Calculated properties

Compound, Symmetry, Method, Incompressibility [GPa]
ScRh5Ga4, "P4/mmm, #123", r²SCAN, 195